Within PBEsol, MgAuPdZn in F-43m is found to have an E_f of -0.53 eV per atom.
CaPtAs2O8 in C2/m (+1% biaxial strain in the (001) plane) was studied in r2SCAN, where its strain energy per atom equals 1.006 meV/atom and its average in-plane stress (tensile positive) equals 1.240 GPa.
AlFe2Si2 in #164 was studied in r2SCAN, where its frequency of the lowest Γ-point optical mode (negative values denote imaginary frequencies) equals 164.9 1/cm.
Within HSE06, AgGaO8Se2 in #12 is found to have a theoretical VBM–CBM gap of 3.39 eV.
Within TASK, ordered InP0.8As0.2 in #82 is found to have a m_e* of 0.10 m_0.
Ge2Pt3Sn in #191 was studied in PBEsol, where its frequency of the lowest Γ-point optical mode (negative values denote imaginary frequencies) equals -33.45 1/cm.
Within r2SCAN, Ti2Ni3 in C2/m (on the lattice of Ti2Au3) is found to have a D(E) averaged from about 0.2 eV below to about 0.2 eV above E_F of 0.873 states/eV per atom.
AuV in #129 (at a pressure of 16 GPa) was studied in r2SCAN+SOC, where its magnetic moment per atom equals 0.40 μB per atom.
Within r2SCAN+rVV10, Ag2MnSe4Sn in #121 is found to have an atomic volume of 26.6 Å³ per atom.
Within PBEsol, Ag2BaS2Se2Si in #42 (remark: doubtful: the cell and its end members may not have kept one structure) is found to have a BaAg2SiSe4–BaAg2SiS4 mixing energy (I-42m endmembers as reference) of 6.969 meV/atom.
Ti2Mo2Rh in I4/mmm was studied in rSCAN, where its D(E) averaged from about 0.2 eV below to about 0.2 eV above E_F equals 0.428 states/eV per atom.
high-pressure δ-O5V2 (+4.5% shear deformation between [001] and [010]) was studied in r2SCAN, where its ε_s equals 63.0. As measured, unstrained O5V2 (Pmmn) has a static permittivity of 14.
Within PET-OMAD-S (machine-learned potential), Cu3NbRu3Ta in #99 is found to have a bulk modulus of 204 GPa.
CuGaSTe in #24 was studied in PBEsol, where its E_f equals -0.37 eV per atom.
Within LDA, Al3CoTa2 in #166 (at a pressure of 5 GPa) is found to have a D(E) averaged from about 0.2 eV below to about 0.2 eV above E_F of 0.750 states/eV per atom.
Within MS0, AgBrHI in #6 is found to have a theoretical VBM–CBM gap of 0.26 eV.